Calculated properties

When cubic ThAg2Cd in Fm-3m, no. 225 is calculated with DFT (r2SCAN), the net magnetic moment is 0.00 μB/atom. When tetragonal Fe3Ga2Si2 in I4/mmm, no. 139 is calculated with DFT (r2SCAN), the net magnetic moment is 0.00 μB/atom. We ran r2SCAN+rVV10 on PbGeO4 in I41/a and found that its net magnetic moment is 0.00 μB/atom. We ran r2SCAN+U on MgNiGeO4 in Pnma (remark: the magnetic order is undecided) and found that its net magnetic moment is 0.29 μB/atom. We ran DFT (r2SCAN) on tetragonal NbZn3 in I4/mmm, no. 139 and found that its net magnetic moment is 0.00 μB/atom. When tetragonal Cu3PSe4 in I-42m, no. 121 is calculated with DFT (r2SCAN), the net magnetic moment is 0.00 μB/atom. We ran DFT (r2SCAN) on RaSi4O9 in P321 and found that its net magnetic moment is 0.00 μB/atom. When orthorhombic Au2GeTe2Se in Cmc21, no. 36 is calculated with r2SCAN+rVV10, the net magnetic moment is 0.00 μB/atom. When Li2NiO2 in Immm is calculated with DFT (r2SCAN), the net magnetic moment is 0.00 μB/atom. We ran r2SCANh on Al5C3N in P63mc and found that its net magnetic moment is 0.00 μB/atom. We ran DFT (r2SCAN) on tetragonal Ta6MoFe in I4/mmm, no. 139 and found that its net magnetic moment is 0.00 μB/atom. When chalcopyrite MgGeAs2 is calculated with DFT (PBEsol), the net magnetic moment is 0.00 μB/atom. When zircon (ZrSiO4) is calculated with r2SCAN+rVV10, the net magnetic moment is 0.00 μB/atom. When orthorhombic YHf15N8 in Imm2, no. 44 is calculated with DFT (r2SCAN), the net magnetic moment is 0.00 μB/atom. We ran r2SCAN+U on rhombohedral Pb4Ti3TeO13 in R3m, no. 160 and found that its net magnetic moment is 0.00 μB/atom. When chalcopyrite MgSnP2 is calculated with HSE06+D3, the net magnetic moment is 0.00 μB/atom.